DFT results

Calculations on the aqueous half-reaction [Cu(C3H6NO3)(H2O)4]⁺ + e⁻ ⇌ [Cu(C3H6NO3)(H2O)2] + 2 H2O (ligand, in any protonation state: L-serinate) with r²SCAN-D4/SMD//B3LYP-D4 with no outer waters and a literature proton hydration energy (remark: the same calculation in ωB97M-V/SMD missed its lab check; the method's mean absolute error on like measurements is 0.26 V; a structure keeps a stray imaginary mode) yield a standard reduction potential E° versus the standard hydrogen electrode of -0.18 V.